We ran HSEsol+SOC on P_As^{0} in AsNb4P3 (space group Pc, #7) (32-atom cell) (remark: doubtful) and found that its computed energy gap between occupied and unoccupied states is 0.315 eV.

When the (10-10) surface of MgCuSb (space group P63mc) (15.0 Å film) is calculated with PBEsol, the vacuum work function is 4.42 eV.

When the (100) face of HfNbPd (space group P4/nmm, #129) (8.5 Å film) is calculated with r2SCAN, the vacuum work function is 3.62 eV.

When AgLaNiSi2 (space group P4/nmm, #129) is calculated with r2SCAN, the unit-cell parameter a is 4.206 angstrom, the c-axis length is 10.04 angstrom, the mass density is 6.761 g/cm3, the average nearest-neighbor distance ⟨d_NN⟩ is 2.567 angstrom and the shortest interatomic distance d_min is 2.332 angstrom.

We ran PBEsol on the (001) face of N4YZr4 (space group I4/m, #87) (6.8 Å film) and found that its γ_surf is 1.57 J/m^2.

We ran optB88-vdW on IrPdYb (space group Imma, #74) (remark: doubtful: it includes the strain energy of another functional's geometry) and found that its energy of mixing ΔE_mix (reference states: YbIr2 and YbPd2, both in space group Fd-3m) is 31.83 meV/atom.

When AlIn2N4Sc (space group Pm, #6) is calculated with WC, the electron effective mass is 0.22 mₑ.

When Sb substituting for Cr (9-fold site) in Cr5B2P (space group Fmmm) (1 in 20) is calculated with rSCAN, the average DOS within approximately ±0.4 eV of the Fermi level is 0.927 states/eV per atom.

When Zn_Al (12-fold site) in Al5RhZr (space group P4/mmm, #123) (10% Zn) is calculated with MS-PBEl, the average DOS within approximately ±0.4 eV of the Fermi level is 0.264 states/eV per atom.

When C2N2TaZr3 (space group R-3m, #166) is calculated with SG4 (remark: doubtful: it includes the strain energy of another functional's geometry), the formation energy is -1.38 eV per atom.

When Ga_In (site 2 of 3) in AgBa2In4Zn3 (space group C222, #21) (1 in 12) is calculated with PET-MAD-S 1.6 (machine-learned potential), the substitution energy is 0.23 eV.

When S3SeSn4Te4 (space group P3m1, #156) is calculated with OFR2, the average DOS within approximately ±0.4 eV of the Fermi level is 0.295 states/eV per atom.

We ran MACE-MPA-0 (machine-learned potential) on Al2Co3Ir2Pt (space group Pmmm, #47) and found that its V/N is 13.1 Å^3/atom.

We ran HSEsol on the (11-20) surface of InCdTiCl6 (space group P312) (6.6 Å film) and found that its computed band gap is 2.84 eV.

When Kr_i^{0} in zinc molybdate (ZnMoO4) (space group C2/m, #12) (24-atom cell) is calculated with HSE06, the computed widest DOS gap near the Fermi level E_F is 4.773 eV and the computed energy gap between occupied and unoccupied states is 4.773 eV. In the lab, undoped ZnMoO4 (wolframite, P2/c) shows a band gap of 3.22 eV.

When Au4Co16ScTi3 (space group P-43m, #215) is calculated with SevenNet-0 (machine-learned potential), the bulk elastic modulus is 164 GPa.